First-principles data

Within PBEsol, a random distribution of Sn on the Al sublattice of copper dialuminide (CuAl2) [I4/mcm, tetragonal] (24.8 per 100 lattice sites, or 37% of the Al sites) is found to have an atomic RMSD from ideal lattice sites of 0.14 angstrom and a peak principal strain w.r.t. the perfect crystal of equal volume, any cell, error up to 2 percentage points of 1.7 %. Within r2SCAN, the silicon–carbon complex (Si_B–C_B) in hexagonal boron nitride (at the measured lattice, charge 0) (remark: such values missed their lab check, which had only other elements) is found to have an initial-state B 1s core-level binding-energy shift relative to the perfect crystal (single atom 2.2 Å from the defect center, lower value of the 2 inequivalent sites at that distance) of 0.31 eV, a B 1s BE(defective) − BE(pristine), initial state only, single atom, higher-valued of 2 kinds of site at 2.2 Å from the defect centre of 0.56 eV, an initial-state chemical shift of the B 1s binding energy with respect to the defect-free host, averaged over 2 atoms located 3.3 Å from the center of the defect of 0.58 eV, an initial-state chemical shift of the B 1s binding energy with respect to the defect-free host, averaged over 2 atoms located 3.4 Å from the center of the defect of -0.24 eV, an initial-state B 1s core-level binding-energy shift relative to the perfect crystal (single atom 3.8 Å from the defect center, lower value of the 2 inequivalent sites at that distance) of -0.28 eV and a B 1s BE(defective) − BE(pristine), initial state only, single atom, higher-valued of 2 kinds of site at 3.8 Å from the defect centre of 0.51 eV.